First-principles data

Formula; Symmetry; Case; Method; Remark; Result
BaSrC4N4S4; C2; -; WC; -; directionally averaged hole effective mass (harmonic mean) 1.979 m_e
HfSnSiGeO8; Cmm2; -; GGA-PBE; -; "directionally averaged hole effective mass (harmonic mean) 1.636 m_e; Voigt–Reuss–Hill shear modulus 113.6 GPa; aggregate Young's modulus Y (VRH) 289.2 GPa; maximum zone-centre vibrational frequency of the computational cell 797.7 cm^-1; excess enthalpy over a mechanical mixture of Cmmm Sn2SiGeO8 and Cmmm Hf2SiGeO8 9.618 meV atom⁻¹; ν (Hill average) 0.273"
SnGeO4; Pc; -; r2SCAN+D3(BJ)-ATM; doubtful; directionally averaged hole effective mass (harmonic mean) 3.576 m_e
double perovskite Sr2LiReO6; Fm-3m; -; GGA-PBE; doubtful; directionally averaged hole effective mass (harmonic mean) 1.654 m_e
In4AlP3As2; R3m; -; GGA-PBE; doubtful: the gap is so narrow that the bands may be inverted; directionally averaged hole effective mass (harmonic mean) 0.085 m_e
Ga3Al2PAs4; Cm; -; GGA-PBE; -; directionally averaged hole effective mass (harmonic mean) 0.149 m_e
BiSbTe3; P2/m; ultrathin sheet, layer number N = 1; PBE+D3(BJ); -; directionally averaged hole effective mass (harmonic mean) 0.261 m_e
GeBiSbSe4; R3m; -; rev-vdW-DF2; -; directionally averaged hole effective mass (harmonic mean) 0.290 m_e
Sn4S6TeSe; R3m; -; r2SCAN+rVV10; -; directionally averaged hole effective mass (harmonic mean) 0.807 m_e
aluminum indium tungsten oxide AlIn5WO12; P1; -; GGA-PBE; -; "directionally averaged hole effective mass (harmonic mean) 3.352 m_e; excess enthalpy over a mechanical mixture of R-3 In6WO12 and R-3 Al6WO12 15.03 meV atom⁻¹"
calcium zirconium oxide CaZrO3; I4/mcm; -; GGA-PBEsol; doubtful; directionally averaged hole effective mass (harmonic mean) 0.818 m_e
Pb8SeS3Te4; R-3m; -; GGA-PBEsol; -; "directionally averaged hole effective mass (harmonic mean) 0.105 m_e; excess enthalpy over a mechanical mixture of R-3m Pb2SeTe and R-3m Pb2STe 1.988 meV atom⁻¹"
aluminum niobium nitride Al3Nb3N8; P-6; -; LDA; doubtful; directionally averaged hole effective mass (harmonic mean) 1.323 m_e
HfSn2S6; C2/m; sheet, 2 layers; r²SCAN; -; directionally averaged hole effective mass (harmonic mean) 0.407 m_e
TeSe5; C2; -; LAK; -; directionally averaged hole effective mass (harmonic mean) 0.354 m_e
GaAl5SbAs5; Pm; -; GGA-PBEsol; -; "directionally averaged hole effective mass (harmonic mean) 0.222 m_e; excess enthalpy over a mechanical mixture of Pm GaAl5Sb6 and Pm GaAl5As6 17.14 meV atom⁻¹"
Cd3F2Cl4; I4/mmm; -; PBEsol+D3(BJ); -; "directionally averaged hole effective mass (harmonic mean) 0.788 m_e; maximum zone-centre vibrational frequency of the computational cell 542.9 cm^-1"
CdMg3Te4; Pm; -; GGA-PBEsol; -; "directionally averaged hole effective mass (harmonic mean) 0.418 m_e; Voigt–Reuss–Hill shear modulus 11.64 GPa; aggregate Young's modulus Y (VRH) 31.62 GPa; maximum zone-centre vibrational frequency of the computational cell 263.9 cm^-1; ν (Hill average) 0.358; longitudinal wave velocity of the polycrystalline aggregate 3.503 km/s"
zinc tin oxide ZnSnO3; C2/m; -; WC; doubtful; directionally averaged hole effective mass (harmonic mean) 2.528 m_e
MgZnGe2O6; R3; -; GGA-PBEsol; -; "directionally averaged hole effective mass (harmonic mean) 2.172 m_e; Voigt–Reuss–Hill shear modulus 81.36 GPa; aggregate Young's modulus Y (VRH) 212.0 GPa; C11 355.3 GPa; C12 147.6 GPa; C13 90.61 GPa"
1T-HfS2; -; -; r²SCAN; -; directionally averaged hole effective mass (harmonic mean) 0.777 m_e
3R-MoS2; R3m; sheet, 2 layers; PBE+D3(BJ); -; directionally averaged hole effective mass (harmonic mean) 0.965 m_e
Zr3GeO8; I-42m; -; GGA-PBEsol; -; directionally averaged hole effective mass (harmonic mean) 1.863 m_e
In2Ga4P3As3; Cm; -; revPBE; -; directionally averaged hole effective mass (harmonic mean) 0.150 m_e